formula  symmetry  functional  result
YMg2Zn  Cmcm  r²SCAN  elastic constant (C44) 38.0 GPa; elastic constant (C55) 63.7 GPa; elastic constant (C66) 47.9 GPa
NaCuTiO3  Pnma  r²SCAN  distance to the next valence band 0.00 eV
Li6Mn5O10  Cm  r2SCAN+U shifted to the HSE06 gap  refractive index at long wavelengths 2.02; electronic permittivity 4.08; refractive index at 589 nm 2.31; birefringence at long wavelengths 0.460; birefringence at 589 nm 1.042; onset of direct absorption at 1 per μm 2.31 eV
HfZrTiNi3PdAs4  Pm  r²SCAN  field gradient Vzz (Hf) -8.76 ×10²¹ V/m²; field gradient's asymmetry (Hf) 0.26; quadrupole coupling size (Hf) 714 MHz; highest NQR line (Hf) 152 MHz; field gradient Vzz (Zr) 5.64 ×10²¹ V/m²; field gradient's asymmetry (Zr) 0.79
C2H8NO5P  P2_1/c  r2SCAN+rVV10 shifted to the HSE06 gap  onset of direct absorption at 1 per μm 7.02 eV; calculated onset above band gap 0.04 eV; onset of direct absorption at 10 per μm 7.35 eV; direct absorption at 589 nm 0.00 per μm; efficiency of an ideal solar cell 0.5 μm thick by direct absorption 0.0 %
MoCrB2  I41md  r²SCAN  net magnetic moment 0.00 μB/atom
CsTl2ZnCl5  I4/mcm  r2SCAN+rVV10  electron density of states mass 0.71 m_e; effective density of conduction states at 300 K 1.5e+19 per cm³; distance to the next conduction band 0.04 eV; hole mass 1.3 m_e; hole density of states mass 4.8 m_e; effective density of valence states at 300 K 2.6e+20 per cm³
HfTi  Cmcm  r²SCAN  mean spins with what they induce (Ti) 0.17 μB
Hf3Cu2Al3  Cmcm  r²SCAN  states at the Fermi level 0.62 per eV per atom
SrMg2BiSb  P3m1  r2SCAN+rVV10  bulk over shear modulus 1.45; longitudinal sound speed 3.93 km/s; transverse sound speed 2.35 km/s; mean sound speed 2.60 km/s; Debye temperature 247 K; minimum lattice thermal conductivity 0.49 W/(m K)
Ti5CoGa4  P4/mmm  r²SCAN  shear modulus 69.9 GPa; Young's modulus 178 GPa; Poisson ratio 0.27; density 6.38 g/cm³; hydrostatic bulk modulus 129 GPa; universal anisotropy index 0.48
YAgCr2O8  I-4  r²SCAN  elastic constant (C16) 11.2 GPa